Calculated properties

Formula & Symmetry & System & Theory & Remark & Result \\
\hline
rhombohedral KLaTe₂ & R-3m & tellurium interstitial & r2SCAN+rVV10 with HSE06 band edges & further charges may be stable & (+2/0) CTL above the VBM 0.25 eV; (+2/0) CTL below the CBM 1.95 eV; (0/-2) CTL above the VBM 2.15 eV; (0/-2) CTL below the CBM 0.06 eV \\
(110)-oriented monoclinic Bi₂Si₂O₇ surface & C2/m & terminated by O over O and Bi & r2SCAN meta-GGA & - & filled surface-state level above Ev 0.18 eV; directionally averaged tensile surface stress 1.9 N/m \\
rhombohedral Sc₂(CN₂)₃ & R-3c & nitrogen interstitial, μi fixed by the host's decomposition phases & r2SCAN with HSE06 band edges & - & defect formation energy at the valence band maximum (q = +1) 0.99 eV; defect formation energy at the valence band maximum (q = 0) 4.10 eV; defect formation energy at the valence band maximum (q = -1) 5.99 eV; defect formation energy at the valence band maximum (q = -2) 9.53 eV; defect formation energy at the valence band maximum (q = -3) 12.16 eV \\
La3TiBi5 & P63/mcm & (10-11) surface, ending in half a plane of TiBi2 over La & r2SCAN+rVV10 & - & surface formation energy 0.9 J/m^2 \\